1. ordered Ga$_{0.5}$Al$_{0.5}$N (Pm): r2SCAN ΔE (vs. Pmn21 phase) -0.17 meV/atom
2. chalcopyrite AgGaS$_2$: WC (remark: doubtful: it includes the strain energy of another functional's geometry) ΔE (vs. Pmn21 phase) -94.98 meV/atom